Relaxed structures from a DFT study of an adatom of Mo on free-standing monolayer MoSi2N4

They can include metastable forms and reference structures, such as a clean host or a free molecule. Learned potentials proposed many of the starting structures, and made any amorphous part.

A slab (Mo37N144Si72, net moment 6 μB), relaxed in r2SCAN+rVV10:
253
Lattice="17.3378 0 0 -8.6689 15.015 0 0 0 23" pbc="T T F"
N 1.445 0.834 6.597
N 4.335 0.834 6.598
N 7.224 0.834 6.598
N 10.114 0.834 6.598
N 13.003 0.834 6.598
N 15.893 0.834 6.598
N 0 3.337 6.598
N 2.89 3.337 6.598
N 5.779 3.337 6.598
N 8.669 3.337 6.598
N 11.559 3.337 6.598
N 14.448 3.337 6.598
N -1.445 5.839 6.599
N 1.445 5.839 6.598
N 4.335 5.839 6.598
N 7.224 5.839 6.598
N 10.114 5.839 6.598
N 13.004 5.839 6.598
N -2.889 8.342 6.598
N 0 8.342 6.598
N 2.89 8.342 6.598
N 5.779 8.342 6.598
N 8.669 8.342 6.598
N 11.559 8.342 6.598
N -4.334 10.844 6.598
N -1.445 10.844 6.598
N 1.445 10.844 6.598
N 4.334 10.844 6.598
N 7.224 10.844 6.598
N 10.114 10.844 6.598
N -5.779 13.347 6.598
N -2.889 13.347 6.598
N 0 13.347 6.598
N 2.89 13.347 6.598
N 5.779 13.347 6.598
N 8.669 13.347 6.598
Si 0 1.668 7.093
Si 2.89 1.668 7.093
Si 5.78 1.668 7.093
Si 8.669 1.668 7.094
Si 11.559 1.668 7.094
Si 14.448 1.668 7.094
Si -1.445 4.171 7.094
Si 1.445 4.171 7.094
Si 4.335 4.171 7.094
Si 7.224 4.171 7.094
Si 10.114 4.171 7.094
Si 13.003 4.171 7.094
Si -2.89 6.673 7.094
Si 0 6.673 7.094
Si 2.89 6.673 7.094
Si 5.779 6.673 7.094
Si 8.669 6.673 7.094
Si 11.559 6.673 7.094
Si -4.334 9.176 7.094
Si -1.445 9.176 7.094
Si 1.445 9.176 7.094
Si 4.335 9.176 7.094
Si 7.224 9.176 7.094
Si 10.114 9.176 7.094
Si -5.779 11.678 7.094
Si -2.889 11.678 7.094
Si 0 11.678 7.094
Si 2.89 11.678 7.094
Si 5.779 11.678 7.094
Si 8.669 11.678 7.094
Si -7.224 14.181 7.093
Si -4.334 14.181 7.093
Si -1.445 14.181 7.094
Si 1.445 14.181 7.094
Si 4.334 14.181 7.094
Si 7.224 14.181 7.094
N 0 1.669 8.828
N 2.89 1.669 8.828
N 5.779 1.669 8.828
N 8.669 1.668 8.828
N 11.559 1.669 8.829
N 14.448 1.669 8.829
N -1.445 4.171 8.829
N 1.445 4.171 8.828
N 4.335 4.171 8.828
N 7.224 4.171 8.828
N 10.114 4.171 8.828
N 13.003 4.171 8.829
N -2.89 6.673 8.829
N 0 6.673 8.829
N 2.89 6.673 8.828
N 5.779 6.673 8.828
N 8.669 6.673 8.828
N 11.559 6.673 8.828
N -4.334 9.176 8.828
N -1.445 9.176 8.829
N 1.445 9.176 8.829
N 4.335 9.176 8.828
N 7.224 9.176 8.828
N 10.114 9.176 8.828
N -5.779 11.678 8.828
N -2.889 11.678 8.828
N 0 11.678 8.829
N 2.89 11.678 8.828
N 5.779 11.678 8.828
N 8.669 11.678 8.828
N -7.224 14.181 8.827
N -4.334 14.181 8.828
N -1.445 14.181 8.828
N 1.445 14.181 8.829
N 4.335 14.181 8.829
N 7.224 14.181 8.828
Mo 0 0 10.072
Mo 2.89 0 10.072
Mo 5.779 0 10.073
Mo 8.669 0 10.073
Mo 11.559 0 10.073
Mo 14.448 0 10.073
Mo -1.445 2.503 10.073
Mo 1.445 2.503 10.072
Mo 4.335 2.503 10.072
Mo 7.224 2.503 10.072
Mo 10.114 2.503 10.073
Mo 13.003 2.503 10.073
Mo -2.89 5.005 10.073
Mo 0 5.005 10.073
Mo 2.89 5.005 10.073
Mo 5.78 5.005 10.073
Mo 8.669 5.005 10.073
Mo 11.559 5.005 10.073
Mo -4.334 7.508 10.073
Mo -1.445 7.508 10.073
Mo 1.445 7.508 10.073
Mo 4.335 7.508 10.073
Mo 7.224 7.507 10.072
Mo 10.114 7.507 10.072
Mo -5.779 10.01 10.072
Mo -2.89 10.01 10.073
Mo 0 10.01 10.073
Mo 2.89 10.01 10.073
Mo 5.779 10.01 10.073
Mo 8.669 10.01 10.072
Mo -7.224 12.512 10.072
Mo -4.334 12.512 10.072
Mo -1.445 12.513 10.073
Mo 1.445 12.513 10.073
Mo 4.335 12.512 10.073
Mo 7.224 12.512 10.072
N 0.002 1.667 11.317
N 2.888 1.667 11.316
N 5.78 1.668 11.317
N 8.669 1.668 11.317
N 11.558 1.668 11.317
N 14.448 1.668 11.318
N -1.445 4.171 11.318
N 1.445 4.171 11.317
N 4.335 4.171 11.317
N 7.224 4.171 11.317
N 10.114 4.171 11.317
N 13.003 4.171 11.317
N -2.89 6.674 11.317
N 0 6.673 11.317
N 2.89 6.673 11.317
N 5.78 6.673 11.317
N 8.669 6.673 11.317
N 11.559 6.673 11.317
N -4.334 9.176 11.317
N -1.445 9.176 11.317
N 1.445 9.176 11.317
N 4.335 9.176 11.317
N 7.224 9.176 11.317
N 10.114 9.176 11.317
N -5.779 11.678 11.317
N -2.89 11.678 11.317
N 0 11.678 11.317
N 2.89 11.678 11.317
N 5.78 11.678 11.317
N 8.669 11.678 11.317
N -7.224 14.182 11.316
N -4.335 14.181 11.317
N -1.445 14.181 11.317
N 1.445 14.181 11.317
N 4.334 14.181 11.317
N 7.225 14.181 11.316
Si -0.006 1.672 13.048
Si 2.896 1.672 13.048
Si -7.224 14.174 13.047
Si 5.781 1.669 13.052
Si 8.669 1.669 13.052
Si 11.558 1.669 13.052
Si 14.446 1.669 13.052
Si -1.446 4.172 13.052
Si 1.445 4.172 13.051
Si 4.336 4.172 13.052
Si 7.225 4.171 13.052
Si 10.114 4.171 13.052
Si 13.003 4.171 13.052
Si -2.89 6.674 13.052
Si 0 6.674 13.052
Si 2.89 6.674 13.052
Si 5.78 6.674 13.052
Si 8.669 6.673 13.051
Si 11.559 6.673 13.051
Si -4.334 9.176 13.052
Si -1.445 9.176 13.052
Si 1.445 9.176 13.052
Si 4.334 9.176 13.052
Si 7.224 9.175 13.051
Si 10.114 9.175 13.051
Si -5.779 11.676 13.051
Si -2.889 11.678 13.052
Si 0 11.678 13.052
Si 2.89 11.678 13.052
Si 5.779 11.678 13.052
Si 8.669 11.677 13.051
Si -4.333 14.18 13.051
Si -1.444 14.181 13.052
Si 1.445 14.181 13.052
Si 4.334 14.181 13.052
Si 7.223 14.181 13.051
N 1.445 0.835 13.548
N 4.335 0.834 13.547
N 7.225 0.834 13.547
N 10.114 0.834 13.547
N 13.003 0.834 13.548
N 15.892 0.834 13.547
N 0 3.338 13.546
N 2.89 3.338 13.546
N 5.78 3.337 13.547
N 8.669 3.337 13.547
N 11.558 3.337 13.547
N 14.448 3.337 13.548
N -1.445 5.84 13.548
N 1.445 5.84 13.547
N 4.335 5.84 13.547
N 7.224 5.839 13.547
N 10.114 5.839 13.547
N 13.003 5.839 13.547
N -2.889 8.342 13.547
N 0 8.342 13.547
N 2.89 8.342 13.547
N 5.779 8.342 13.547
N 8.669 8.341 13.547
N 11.559 8.342 13.547
N -4.334 10.844 13.547
N -1.445 10.844 13.547
N 1.445 10.844 13.547
N 4.334 10.844 13.547
N 7.224 10.844 13.547
N 10.114 10.844 13.547
N -5.779 13.346 13.546
N -2.889 13.347 13.547
N 0 13.347 13.547
N 2.89 13.347 13.547
N 5.779 13.347 13.547
N 8.669 13.346 13.546
Mo 1.488 0.876 16.403

A slab (Mo37N144Si72, net moment 6 μB), relaxed in r2SCAN+rVV10:
253
Lattice="17.3378 0 0 -8.6689 15.015 0 0 0 23" pbc="T T F"
N 1.445 0.83 6.589
N 4.335 0.83 6.589
N 7.225 0.83 6.589
N 10.114 0.83 6.589
N 13.004 0.83 6.589
N 15.893 0.83 6.588
N 0.001 3.333 6.589
N 2.89 3.333 6.589
N 5.78 3.333 6.589
N 8.669 3.333 6.589
N 11.559 3.333 6.589
N 14.449 3.333 6.589
N -1.444 5.835 6.589
N 1.445 5.835 6.589
N 4.335 5.835 6.589
N 7.225 5.835 6.589
N 10.114 5.835 6.589
N 13.004 5.835 6.589
N -2.889 8.338 6.589
N 0 8.338 6.589
N 2.89 8.338 6.589
N 5.78 8.338 6.589
N 8.669 8.338 6.589
N 11.559 8.338 6.589
N -4.334 10.84 6.589
N -1.444 10.84 6.589
N 1.445 10.84 6.589
N 4.335 10.84 6.589
N 7.225 10.84 6.589
N 10.114 10.84 6.589
N -5.779 13.343 6.589
N -2.889 13.343 6.589
N 0 13.343 6.589
N 2.89 13.343 6.589
N 5.78 13.343 6.589
N 8.669 13.343 6.589
Si 0.001 1.665 7.084
Si 2.89 1.665 7.085
Si 5.78 1.665 7.085
Si 8.669 1.665 7.085
Si 11.559 1.665 7.085
Si 14.449 1.665 7.084
Si -1.444 4.167 7.084
Si 1.445 4.167 7.085
Si 4.335 4.167 7.085
Si 7.225 4.167 7.085
Si 10.114 4.167 7.085
Si 13.004 4.167 7.085
Si -2.889 6.67 7.085
Si 0.001 6.67 7.085
Si 2.89 6.67 7.085
Si 5.78 6.67 7.085
Si 8.669 6.67 7.085
Si 11.559 6.67 7.085
Si -4.334 9.172 7.085
Si -1.444 9.172 7.085
Si 1.445 9.172 7.085
Si 4.335 9.172 7.085
Si 7.225 9.172 7.085
Si 10.114 9.172 7.085
Si -5.779 11.674 7.085
Si -2.889 11.675 7.085
Si 0 11.675 7.085
Si 2.89 11.674 7.085
Si 5.78 11.674 7.085
Si 8.669 11.674 7.085
Si -7.223 14.177 7.084
Si -4.334 14.177 7.085
Si -1.444 14.177 7.085
Si 1.445 14.177 7.085
Si 4.335 14.177 7.084
Si 7.225 14.177 7.084
N 0.001 1.665 8.819
N 2.89 1.665 8.819
N 5.78 1.665 8.819
N 8.669 1.665 8.819
N 11.559 1.665 8.819
N 14.448 1.665 8.819
N -1.444 4.167 8.819
N 1.446 4.167 8.819
N 4.335 4.167 8.819
N 7.225 4.167 8.819
N 10.114 4.167 8.819
N 13.004 4.167 8.819
N -2.889 6.67 8.819
N 0.001 6.67 8.819
N 2.89 6.67 8.819
N 5.78 6.67 8.819
N 8.669 6.67 8.819
N 11.559 6.67 8.819
N -4.334 9.172 8.819
N -1.444 9.172 8.819
N 1.445 9.172 8.819
N 4.335 9.172 8.819
N 7.225 9.172 8.819
N 10.114 9.172 8.819
N -5.779 11.674 8.819
N -2.889 11.675 8.819
N 0.001 11.675 8.819
N 2.89 11.674 8.819
N 5.78 11.674 8.819
N 8.669 11.674 8.819
N -7.223 14.177 8.819
N -4.334 14.177 8.819
N -1.444 14.177 8.819
N 1.445 14.177 8.819
N 4.335 14.177 8.819
N 7.225 14.177 8.819
Mo -1.444 2.499 10.063
Mo 1.445 2.499 10.063
Mo 4.335 2.499 10.064
Mo 7.225 2.499 10.064
Mo 10.114 2.499 10.064
Mo 13.004 2.499 10.063
Mo 0.001 5.001 10.064
Mo 2.89 5.001 10.064
Mo 5.78 5.001 10.064
Mo 8.669 5.001 10.064
Mo 11.559 5.001 10.064
Mo 14.449 5.001 10.064
Mo -4.334 7.504 10.064
Mo -1.444 7.504 10.064
Mo 1.445 7.504 10.064
Mo 4.335 7.504 10.064
Mo 7.225 7.504 10.064
Mo 10.114 7.504 10.064
Mo -2.889 10.006 10.064
Mo 0.001 10.006 10.064
Mo 2.89 10.006 10.064
Mo 5.78 10.006 10.064
Mo 8.669 10.006 10.064
Mo 11.559 10.006 10.064
Mo -4.334 12.509 10.064
Mo -1.444 12.509 10.064
Mo 1.445 12.509 10.064
Mo 4.335 12.509 10.063
Mo 7.225 12.508 10.063
Mo 10.114 12.509 10.063
Mo -8.668 15.011 10.063
Mo -5.779 15.011 10.064
Mo -2.889 15.011 10.064
Mo 0 15.011 10.064
Mo 2.89 15.011 10.063
Mo 5.78 15.011 10.063
N -0.001 1.664 11.307
N 2.89 1.665 11.308
N 5.78 1.665 11.308
N 8.669 1.665 11.308
N 11.559 1.665 11.308
N 14.45 1.664 11.307
N -1.444 4.167 11.308
N 1.445 4.167 11.308
N 4.335 4.167 11.308
N 7.225 4.167 11.308
N 10.114 4.167 11.308
N 13.004 4.167 11.308
N -2.889 6.669 11.308
N 0.001 6.669 11.308
N 2.89 6.67 11.308
N 5.78 6.67 11.308
N 8.669 6.67 11.308
N 11.559 6.67 11.308
N -4.334 9.172 11.308
N -1.444 9.172 11.308
N 1.445 9.172 11.308
N 4.335 9.172 11.308
N 7.225 9.172 11.308
N 10.114 9.172 11.308
N -5.779 11.675 11.308
N -2.889 11.675 11.308
N 0.001 11.675 11.308
N 2.89 11.675 11.308
N 5.78 11.674 11.308
N 8.669 11.674 11.308
N -7.224 14.177 11.308
N -4.334 14.177 11.308
N -1.444 14.177 11.308
N 1.445 14.177 11.308
N 4.335 14.177 11.307
N 7.225 14.179 11.307
Si 0.006 1.668 13.039
Si 2.892 1.665 13.043
Si 5.78 1.665 13.043
Si 8.669 1.665 13.043
Si 11.557 1.665 13.043
Si 14.443 1.668 13.039
Si -1.444 4.168 13.042
Si 1.447 4.168 13.043
Si 4.335 4.167 13.043
Si 7.225 4.167 13.043
Si 10.114 4.167 13.043
Si 13.002 4.168 13.043
Si -2.889 6.67 13.043
Si 0.001 6.67 13.043
Si 2.89 6.67 13.043
Si 5.78 6.669 13.043
Si 8.669 6.669 13.043
Si 11.559 6.67 13.043
Si -4.334 9.172 13.043
Si -1.444 9.172 13.043
Si 1.445 9.172 13.043
Si 4.335 9.172 13.043
Si 7.225 9.171 13.043
Si 10.114 9.172 13.043
Si -5.779 11.674 13.043
Si -2.889 11.674 13.043
Si 0 11.674 13.043
Si 2.89 11.674 13.043
Si 5.779 11.673 13.043
Si 8.67 11.673 13.043
Si -7.223 14.176 13.042
Si -4.334 14.177 13.043
Si -1.444 14.177 13.043
Si 1.445 14.177 13.043
Si 4.334 14.176 13.042
Si 7.225 14.17 13.039
N 1.446 0.83 13.537
N 4.335 0.83 13.538
N 7.225 0.83 13.538
N 10.114 0.83 13.538
N 13.003 0.83 13.537
N 15.893 0.83 13.54
N 0.001 3.334 13.537
N 2.89 3.333 13.538
N 5.78 3.333 13.538
N 8.669 3.333 13.538
N 11.559 3.333 13.538
N 14.448 3.334 13.537
N -1.444 5.835 13.538
N 1.445 5.836 13.538
N 4.335 5.835 13.538
N 7.225 5.835 13.538
N 10.114 5.835 13.538
N 13.004 5.836 13.538
N -2.889 8.338 13.538
N 0 8.338 13.538
N 2.89 8.338 13.538
N 5.78 8.338 13.538
N 8.669 8.338 13.538
N 11.559 8.338 13.538
N -4.334 10.84 13.538
N -1.444 10.84 13.538
N 1.445 10.84 13.538
N 4.335 10.84 13.538
N 7.225 10.84 13.538
N 10.115 10.84 13.538
N -5.779 13.343 13.538
N -2.889 13.343 13.538
N 0 13.343 13.538
N 2.89 13.343 13.538
N 5.779 13.342 13.537
N 8.67 13.342 13.537
Mo 15.861 0.805 16.412

A slab (Mo37N144Si72, charge +1, net moment 5 μB), relaxed in HSE06:
253
Lattice="17.2989 0 0 -8.6494 14.9813 0 0 0 23" pbc="T T F"
N 1.442 0.833 6.902
N 4.325 0.833 6.906
N 7.208 0.833 6.908
N 10.091 0.833 6.908
N 12.973 0.833 6.906
N 15.857 0.833 6.902
N 0 3.33 6.904
N 2.884 3.329 6.907
N 5.767 3.329 6.908
N 8.649 3.329 6.909
N 11.532 3.329 6.908
N 14.415 3.329 6.907
N -1.442 5.826 6.906
N 1.442 5.826 6.906
N 4.325 5.826 6.908
N 7.208 5.826 6.908
N 10.091 5.826 6.908
N 12.974 5.826 6.908
N -2.883 8.323 6.906
N 0 8.323 6.906
N 2.883 8.323 6.906
N 5.766 8.322 6.907
N 8.649 8.322 6.906
N 11.533 8.322 6.907
N -4.324 10.819 6.904
N -1.441 10.82 6.906
N 1.441 10.82 6.906
N 4.324 10.819 6.904
N 7.207 10.819 6.902
N 10.092 10.819 6.902
N -5.765 13.317 6.902
N -2.883 13.317 6.907
N 0 13.317 6.908
N 2.883 13.317 6.907
N 5.765 13.317 6.902
N 8.649 13.317 6.901
Si 0 1.666 7.39
Si 2.884 1.665 7.394
Si 5.767 1.665 7.397
Si 8.649 1.665 7.398
Si 11.532 1.665 7.397
Si 14.415 1.665 7.394
Si -1.442 4.162 7.395
Si 1.442 4.162 7.395
Si 4.325 4.162 7.397
Si 7.208 4.161 7.398
Si 10.091 4.161 7.398
Si 12.973 4.162 7.397
Si -2.883 6.658 7.396
Si 0 6.659 7.396
Si 2.883 6.658 7.396
Si 5.766 6.658 7.397
Si 8.649 6.657 7.397
Si 11.532 6.658 7.397
Si -4.324 9.154 7.395
Si -1.441 9.155 7.396
Si 1.441 9.155 7.396
Si 4.324 9.154 7.395
Si 7.208 9.154 7.394
Si 10.091 9.154 7.394
Si -5.765 11.651 7.39
Si -2.882 11.652 7.395
Si 0 11.652 7.396
Si 2.882 11.652 7.395
Si 5.765 11.651 7.39
Si 8.649 11.651 7.387
Si -7.207 14.149 7.387
Si -4.324 14.149 7.394
Si -1.441 14.149 7.397
Si 1.441 14.149 7.397
Si 4.324 14.149 7.394
Si 7.207 14.149 7.387
N 0 1.666 9.129
N 2.884 1.664 9.134
N 5.766 1.665 9.136
N 8.649 1.665 9.137
N 11.533 1.665 9.136
N 14.415 1.664 9.134
N -1.442 4.161 9.134
N 1.442 4.161 9.134
N 4.325 4.161 9.136
N 7.208 4.161 9.137
N 10.091 4.161 9.137
N 12.973 4.161 9.136
N -2.884 6.658 9.135
N 0 6.658 9.134
N 2.884 6.658 9.135
N 5.767 6.658 9.136
N 8.649 6.658 9.136
N 11.532 6.658 9.136
N -4.325 9.155 9.134
N -1.442 9.155 9.134
N 1.442 9.155 9.134
N 4.325 9.155 9.134
N 7.209 9.155 9.134
N 10.09 9.155 9.134
N -5.765 11.651 9.129
N -2.883 11.653 9.134
N 0 11.653 9.135
N 2.883 11.653 9.134
N 5.765 11.651 9.129
N 8.649 11.65 9.127
N -7.206 14.15 9.127
N -1.442 14.15 9.136
N 1.442 14.15 9.136
N 7.206 14.15 9.127
N -4.325 14.15 9.134
N 4.325 14.15 9.134
Mo 0 0.002 10.353
Mo 2.883 0 10.363
Mo 5.766 0 10.366
Mo 8.649 0 10.367
Mo 11.533 0 10.366
Mo 14.415 0 10.363
Mo -1.442 2.497 10.363
Mo 1.442 2.497 10.362
Mo 4.325 2.497 10.366
Mo 7.208 2.497 10.367
Mo 10.091 2.497 10.367
Mo 12.974 2.497 10.366
Mo -2.883 4.994 10.365
Mo 0 4.994 10.364
Mo 2.883 4.994 10.365
Mo 5.766 4.994 10.367
Mo 8.649 4.994 10.367
Mo 11.532 4.994 10.367
Mo -4.325 7.49 10.365
Mo -1.442 7.491 10.365
Mo 1.442 7.491 10.365
Mo 4.325 7.49 10.365
Mo 7.208 7.491 10.366
Mo 10.091 7.491 10.366
Mo -5.766 9.987 10.362
Mo -2.883 9.987 10.364
Mo 0 9.988 10.365
Mo 2.883 9.987 10.364
Mo 5.766 9.987 10.362
Mo 8.649 9.987 10.363
Mo -7.207 12.484 10.353
Mo -4.324 12.485 10.362
Mo -1.442 12.485 10.365
Mo 1.441 12.485 10.365
Mo 4.324 12.484 10.362
Mo 7.206 12.484 10.353
N 0 1.661 11.591
N 2.88 1.663 11.597
N 5.765 1.664 11.599
N 8.649 1.664 11.599
N 11.534 1.664 11.598
N 14.419 1.663 11.597
N -1.441 4.16 11.595
N 1.441 4.16 11.595
N 4.324 4.161 11.597
N 7.208 4.162 11.599
N 10.091 4.162 11.599
N 12.975 4.161 11.598
N -2.883 6.658 11.596
N 0 6.658 11.595
N 2.883 6.658 11.596
N 5.766 6.659 11.597
N 8.649 6.66 11.598
N 11.533 6.659 11.597
N -4.326 9.156 11.595
N -1.442 9.155 11.595
N 1.442 9.155 11.595
N 4.326 9.156 11.595
N 7.208 9.159 11.597
N 10.091 9.159 11.597
N -5.77 11.654 11.591
N -2.885 11.652 11.595
N 0 11.652 11.596
N 2.884 11.652 11.595
N 5.77 11.654 11.591
N 8.649 11.668 11.589
N -7.221 14.141 11.59
N -4.328 14.147 11.597
N -1.442 14.148 11.597
N 1.442 14.148 11.597
N 4.328 14.147 11.597
N 7.221 14.141 11.59
Si 0 1.673 13.317
Si 2.891 1.672 13.328
Si 5.77 1.666 13.333
Si 8.649 1.665 13.333
Si 11.529 1.666 13.332
Si 14.408 1.672 13.329
Si -1.443 4.165 13.329
Si 1.442 4.165 13.329
Si 4.326 4.163 13.332
Si 7.208 4.161 13.333
Si 10.09 4.161 13.333
Si 12.972 4.163 13.332
Si -2.883 6.658 13.33
Si 0 6.659 13.33
Si 2.883 6.658 13.33
Si 5.766 6.656 13.332
Si 8.649 6.654 13.332
Si 11.533 6.656 13.332
Si 7.205 9.145 13.328
Si 10.094 9.145 13.328
Si -4.322 9.153 13.328
Si -1.441 9.155 13.33
Si 1.441 9.155 13.33
Si 4.322 9.153 13.328
Si -5.759 11.648 13.317
Si 5.759 11.648 13.317
Si 8.649 11.616 13.296
Si -2.88 11.651 13.328
Si 0 11.652 13.33
Si 2.88 11.651 13.328
Si -1.439 14.15 13.332
Si 1.439 14.15 13.332
Si -7.176 14.167 13.296
Si -4.314 14.152 13.328
Si 4.314 14.152 13.328
Si 7.176 14.167 13.296
N 1.44 0.83 13.831
N 4.324 0.832 13.83
N 7.208 0.832 13.829
N 10.091 0.832 13.829
N 12.975 0.832 13.83
N 15.859 0.83 13.831
N 0 3.327 13.826
N 2.882 3.33 13.829
N 5.766 3.329 13.829
N 8.649 3.329 13.829
N 11.533 3.329 13.829
N 14.416 3.33 13.829
N -1.441 5.826 13.826
N 1.441 5.826 13.826
N 4.324 5.826 13.828
N 7.207 5.826 13.829
N 10.091 5.826 13.829
N 12.975 5.826 13.828
N -2.883 8.323 13.826
N 0 8.323 13.826
N 2.883 8.323 13.826
N 5.765 8.323 13.829
N 8.649 8.324 13.83
N 11.534 8.323 13.829
N -4.326 10.821 13.826
N -1.442 10.819 13.826
N 1.442 10.819 13.826
N 4.326 10.821 13.826
N 7.209 10.822 13.831
N 10.09 10.822 13.831
N -5.769 13.316 13.831
N -2.883 13.316 13.829
N 0 13.316 13.828
N 2.883 13.316 13.829
N 5.769 13.316 13.831
N 8.649 13.317 13.882
Mo 8.65 13.319 16.099
